Simulation summary

Task: estimate the DFT-PBE result for In [R-3m] (remark: doubtful).
Answer: lattice parameter c 7.436 angstrom

Q: What does DFT-PBE give for Rb3TiF7 [P4/mbm] (-1.5% uniaxial strain along [100])?
A: The lattice parameter c is 6.060 angstrom, the D_calc is 3.506 g/cm³, the average nearest-neighbor distance is 2.263 angstrom, the shortest Rb nearest-neighbour distance is 2.825 angstrom, the longest Rb–X distance (X = first-shell neighbor) is 3.127 angstrom and the mean transverse normal strain is 0.527 %.
Measurements on unstrained Rb3TiF7 (K3SiF7 type, P4/mbm) find a = 8.202, c = 5.979 Å. Measurements on unstrained Rb3TiF7 (phase not stated) find a density of 3.63 g/cm³.

Task: estimate the DFT-PBEsol result for 2H-AuAlO2 (under biaxial strain of +0.5% in the (0001) plane) (remark: doubtful).
Answer: lattice parameter c 12.25 angstrom

Task: estimate the DFT-PBEsol result for Li2TaNbO6 [R3] (+2.25% biaxial strain in the (11-20) plane).
Answer: lattice parameter c 14.10 angstrom, D_calc 5.878 g/cm³, average nearest-neighbor distance 1.930 angstrom, shortest Nb nearest-neighbour distance 1.882 angstrom, longest Nb–X distance (X = first-shell neighbor) 2.164 angstrom and (11-20) out-of-plane strain -1.358 %

Task: estimate the DFT-PBE result for Sr2HfRuO6 [I4/m] (+2.4% uniaxial strain along [110]).
Answer: lattice parameter c 8.086 angstrom, D_calc 6.856 g/cm³, average nearest-neighbor distance 2.144 angstrom, shortest O nearest-neighbour distance 1.991 angstrom, longest O–X distance (X = first-shell neighbor) 2.108 angstrom and mean transverse normal strain -0.432 %

Q: What does rev-vdW-DF2 give for B2NAs [P-6m2] (remark: doubtful)?
A: The lattice parameter c is 6.694 angstrom.

Q: What does DFT-PBE give for Ta4AsBr [P4mm] (remark: doubtful)?
A: The lattice parameter c is 10.94 angstrom.

Q: What does DFT-r2SCAN give for tetragonal Hg2GeSe4 [I-4, #82] (under biaxial strain of +1% in the (100) plane)?
A: The lattice parameter c is 11.60 angstrom, the D_calc is 6.816 g/cm³, the average nearest-neighbor distance is 2.473 angstrom, the shortest Ge nearest-neighbour distance is 2.382 angstrom, the longest Ge–X distance (X = first-shell neighbor) is 2.384 angstrom and the (100) out-of-plane strain is -1.111 %.
In the lab, unstrained Hg2GeSe4 (low-temperature tetragonal, I-4) shows a = 5.678, c = 11.25 Å. In the lab, unstrained Hg2GeSe4 (tetragonal, low-temperature modification, I-4) shows a density of 7.09 g/cm³ (direct experimental density, not X-ray).